{"compound": "monoclinic Ce2Ru2Al2C", "space_group": "C2/m, no. 12", "method": "HSEsol", "total magnetic moment per atom [μ_B/atom]": 0.29}
{"compound": "tetragonal MnFe2Ni", "space_group": "P4/mmm, no. 123", "system": "biaxial ε_∥ = -1.6%, (001) plane", "method": "vdW-DF-cx", "remark": "doubtful", "total magnetic moment per atom [μ_B/atom]": 0.65}
{"compound": "rhombohedral KCrF6", "space_group": "R-3, no. 148", "system": "UUD spin structure", "method": "DFT (PBEsol)", "total magnetic moment per atom [μ_B/atom]": 0.04}
{"compound": "orthorhombic MnGeO2", "space_group": "Cmc21, no. 36", "system": "(010) plane strained biaxially by +2%, remaining dimensions unchanged", "method": "hybrid DFT (HSE06)", "total magnetic moment per atom [μ_B/atom]": 0.00}
{"compound": "rhombohedral BiNi2GaO6", "space_group": "R3, no. 146", "method": "vdW-DF-cx+U", "remark": "doubtful: the run may have ended in a false, metastable or unconverged electronic or spin state", "total magnetic moment per atom [μ_B/atom]": 0.18}
{"compound": "K3MnCl5", "space_group": "I4/mcm", "method": "HISS", "total magnetic moment per atom [μ_B/atom]": 0.56}
{"compound": "orthorhombic FeMnPtAu5", "space_group": "Pmm2, no. 25", "method": "MS-PBEl", "total magnetic moment per atom [μ_B/atom]": 0.94}
{"compound": "tetragonal Co2B (dicobalt boride)", "space_group": "I4/mcm, no. 140", "method": "OFR2", "total magnetic moment per atom [μ_B/atom]": 0.76, "measured": "saturation moment per atom 0.507 μB (Al2Cu type, bulk magnetic measurements)"}